the lanthanum bismuth indium oxide LaBiIn$_2$O$_6$ (space group #31) was studied in DFT (LDA), where its formation enthalpy equals -2.13 eV per atom.

Within r²SCAN+rVV10, an Au dopant on a Mg site in magnesium bismuth oxide MgBi$_2$O$_6$ (space group #136) (on 1 of 4 sublattice sites) is found to have a ΔE$_{sub}$ of 7.15 eV.

The (110) surface of CsBaIrH6 (space group F-43m) (11.7 Å film) was studied in WC (remark: doubtful: it includes the strain energy of another functional's geometry), where its surface energy per unit area equals 0.22 J/m^2.

An isolated sheet of CrPO$_5$ (space group #85) (1 monolayer) was studied in DFT (LDA), where its ionisation energy equals 7.13 eV.

A neutral W antisite on the Ti site (12-fold site) in Ti-W-In compound Ti$_4$WIn$_3$ (space group #123) (32-atom host supercell) was studied in DFT-PBEsol, where its electronic DOS in a window of about ±0.4 eV centered on the Fermi energy equals 0.793 states/eV per atom.

Within DFT-HSE06, a Fe dopant on an In site (site 3 of 5) in In$_8$PAs$_7$ (space group #38) (on 1 of 16 sublattice sites) is found to have a theoretical widest gap in the density of states around E$_F$ of 0.575 eV, a theoretical HOMO-LUMO gap of 0.575 eV, a net spin magnetic moment per cell of 5 μ_B and a maximum local spin moment of 3.829 μ_B.

Within HSE03, the (110) surface of InSn3Se4 (space group P4/mmm) (11.8 Å film) (remark: doubtful: it includes the strain energy of another functional's geometry) is found to have a surface energy per unit area of 0.11 J/m^2.

Within DFT-r2SCAN, AgAu3Al4O8 (space group Imm2) is found to have a crystallographic density D$_x$ of 8.742 g/cm3, a mean nearest-neighbour (NN) spacing of 1.961 Å, a lattice parameter a of 2.895 Å, a b of 24.48 Å, a lattice parameter c of 5.011 Å and an average distance between Ag and its 2 nearest neighbours of 2.140 Å.

Within DD-r²SCANH+SOC, a neutral Si monovacancy (site 2 of 2) in LuSi$_2$TaO$_8$ (space group #119) (36-atom host supercell) is found to have a theoretical widest gap in the density of states around E$_F$ of 4.883 eV and a theoretical HOMO-LUMO gap of 4.883 eV.

A Zr dopant on a Ti site (site 2 of 3) in Ti-Mo-Co compound Ti$_5$MoCo$_4$ (space group #123) (on 1 of 20 sublattice sites) was studied in N12, where its electronic DOS in a window of about ±0.4 eV centered on the Fermi energy equals 1.140 states/eV per atom.

Within DFT (LDA), the (110) facet of Co-Pt-Cu compound CoPt$_2$Cu (space group #123) (5.7 Å thick film) is found to have a total magnetic moment per atom of 0.67 Bohr magnetons per atom.

Within DFT-PBEsol, the Ti-Ag compound Ti$_2$Ag (space group #10) is found to have an electronic DOS in a window of about ±0.4 eV centered on the Fermi energy of 1.529 states/eV per atom, a spin polarization near the Fermi level of 3.77 % and a maximum local spin moment of 0.331 μ_B.

An isolated sheet of Cr$_2$Te$_2$BrI (space group #25) (2-layer slab) was studied in r²SCAN+D3(BJ), where its electronic DOS in a window of about ±0.2 eV centered on the Fermi energy equals 0.187 states/eV per atom, its spin polarization near the Fermi level equals 69.37 % and its maximum local spin moment equals 3.264 μ_B.

Within SevenNet-l3i5 (machine-learned potential), a S dopant on a N site (site 3 of 4) in hafnium titanium nitride HfTi$_5$N$_6$ (space group #123) (on 1 of 24 sublattice sites) is found to have a ΔE$_{sub}$ of 1.82 eV.

Within MACE-MPA-0 (machine-learned potential), the barium tin germanide BaSn$_2$Ge (space group #121) is found to have a Hill-averaged shear modulus G$_H$ of 12.86 GPa, an E$_{VRH}$ of 34.34 GPa, a maximum zone-centre vibrational frequency of the computational cell of 150.7 cm-1, an E$_{mix}$ (ref. BaGe$_3$ and BaSn$_3$, both I4/mmm) of 27.57 meV per atom, a polycrystalline Poisson's ratio ν (Hill average) of 0.335 and a longitudinal wave velocity of the polycrystalline aggregate of 2.899 km s⁻¹.

Within DFT-r2SCAN, a neutral Mo antisite on the Ag site (site 2 of 2) in Mo-Pt-Ag-Al compound Mo$_{12}$PtAg$_2$Al (space group #10) (32-atom host supercell) is found to have an average nearest-neighbor outward relaxation at the defect site of -0.015 Å and a maximum atomic displacement in the host lattice of 0.029 Å.

Within DFT-PBEsol, a neutral Ru monovacancy (site 2 of 2) in yttrium ruthenium oxide Y$_3$RuO$_6$ (space group #148) (40-atom host supercell) is found to have an average nearest-neighbor outward relaxation at the defect site of 0.375 Å and a maximum atomic displacement in the host lattice of 0.431 Å.

Within BEEF-vdW, the (101) facet of iron cobalt boride Fe$_2$CoB$_2$ (space group #127) (7.6 Å thick film) is found to have an electronic DOS in a window of about ±0.2 eV centered on the Fermi energy of 0.899 states/eV per atom, a spin polarization near the Fermi level of -34.54 % and a maximum local spin moment of 2.321 μ_B.

the indium aluminum phosphide InAl$_4$P$_5$ (space group #8) was studied in DFT-HSE06 (remark: doubtful: it includes the strain energy of another functional's geometry), where its formation enthalpy equals -0.64 eV per atom.

Within SCAN+rVV10, a neutral O interstitial in potassium difluorophosphate (space group #62) (24-atom cell, μ$_i$ = μ$_i$(pure element)) (remark: doubtful: it includes the strain energy of another functional's geometry) is found to have a formation energy of 1.67 eV.

the zirconium tantalum tungsten carbide ZrTa$_2$WC$_4$ (space group #119) was studied in r²SCAN+SOC (remark: doubtful: it includes the strain energy of another functional's geometry), where its formation enthalpy equals -0.57 eV per atom.

A P dopant on a Ge site (site 4 of 4) in tin germanide SnGe (space group #8) (on 1 of 16 sublattice sites) was studied in DFT-HSE06, where its electronic DOS in a window of about ±0.4 eV centered on the Fermi energy equals 0.154 states/eV per atom.

the Na$_3$Sr$_2$CaSb$_2$Bi(010) surface (space group #38) (20.9 Å thick film) was studied in DFT-HSE06, where its theoretical minimum direct band gap equals 0.863 eV.

The (100) facet of ytterbium iron germanide YbFe$_4$Ge$_2$ (space group #136) (10.6 Å thick film) was studied in DFT-HSE06 (remark: doubtful), where its electron work function equals 4.48 eV.